r²SCAN gives AgNaO6P2 in C2/c an electrons per atom (filled shells, Ag 4d) of 9.9, a band centre from the valence band top (filled shells, Ag 4d) of -1.10 eV, an electrons per atom (filled shells, P 3p) of 1.1, a band centre from the valence band top (filled shells, P 3p) of -6.47 eV, an electrons per atom (filled shells, O 2p) of 5.0 and a band centre from the valence band top (filled shells, O 2p) of -4.05 eV.